When GaAgTi (space group No. 129) is calculated with PBEsol, the in-plane ρλ product is 11.33 10⁻¹⁶ Ω m², the product of resistivity and electron mean free path along the c direction is 21.57 10⁻¹⁶ Ω m², the Poisson's ratio (Hill) is 0.352, the speed of sound (longitudinal, polycrystalline) is 4.714 km s⁻¹, the v_t (polycrystal) is 2.255 km s⁻¹ and the Debye temperature derived from elastic moduli is 299.8 K.
We ran PBEsol on CuLa2O2 (space group No. 139) and found that its in-plane ρλ product is 16.64 10⁻¹⁶ Ω m², its product of resistivity and electron mean free path along the c direction is 343.0 10⁻¹⁶ Ω m² and its Poisson's ratio (Hill) is 0.372.